Q: What does revTPSS give for Cd₂PI (112̄0) (space group P3m1) (8.7 Å slab) (remark: doubtful: it includes the strain energy of another functional's geometry)?
A: The surface energy γ is 0.18 J m⁻².

Q: What does PET-OMat-S (machine-learned potential) give for NbSiC₂ (space group P3m1)?
A: The arithmetic mean of the Voigt and Reuss shear moduli is 58.47 GPa, the Hill-averaged Young's modulus is 158.8 GPa, the C11 is 317.8 GPa, the C12 is 100.4 GPa, the C13 is 116.0 GPa and the C33 is 383.6 GPa.

Q: What does PBE give for Al₂SrSi₂ (112̄0) (space group P3̄m1) (8.4 Å slab)?
A: The computed electronic band gap is 0.43 eV.

Task: estimate the LDA result for a sheet of Al2Cl5F (remark: doubtful).
Answer: ionization potential (IP) 7.73 eV